First-principles data

compound & system & theory & remark & segregation energy from a substitutional site in bulk RuAl (negative if bound) [eV] \\
\hline
Cu substituting for Al at the Σ5 (310)[001] symmetric tilt grain boundary in CsCl-type RuAl & substituting on the most compressed Al site, one solute atom per 0.84 nm² & r2SCAN & not checked against measurements & -0.04 \\